NaLiO8Cl2 (Amm2), -2.4% biaxial strain in the (100) plane; PBE; longest distance from Li to its first shell of neighbours: 2.456 Å; strain normal to the (100) plane: 0.997 %
AuSn2Sb2 (Aea2), +2% biaxial strain in the (001) plane; PBEsol; volume: 25.9 Å³/atom
SnCuO₂, sheet, +2% uniaxial strain along a shortest lattice vector, other dimensions held; PBE+D3(BJ)+U; theoretical band gap: 0.00 eV
cubic Hg₂CuZr (#216), +3% biaxial strain in the (001) plane; MS2; density of states within about 0.2 eV of the Fermi level: 0.404 states/eV per atom; mean Fermi velocity: 5.593 10⁵ m/s
trigonal In₄Se₃S (#156), +0.75% biaxial strain in the (0001) plane; HSE06@PBE; theoretical band gap: 0.96 eV
CdCl2, sheet, +2% uniaxial strain in its plane, at right angles to a shortest lattice vector; PBE; ionization energy: 8.03 eV
tetragonal PbZrS (#129); r2SCAN (remark: doubtful); density of states at the Fermi level: 0.307 states/eV per atom
trigonal MoWZr₂S₈ (#156); vdW-DF-C09; theoretical band gap: 0.00 eV
tetragonal Co₇Fe (#123); PBE; formation energy: 0.02 eV/atom
cubic TiPbO₃ (#221), started as Pmmm; SevenNet-l3i5 (machine-learned potential); energy relative to the Pm-3m structure: 0.00 meV/atom
monoclinic Ti₄S₇Te (#6), +2% biaxial strain in the (001) plane; PBE+D3(BJ); energy relative to the unstrained cell: 7.018 meV/atom; mean in-plane stress, positive in tension: 2.950 GPa
tetragonal AlScN₂ (#123); GLLB-SC; theoretical band gap: 2.33 eV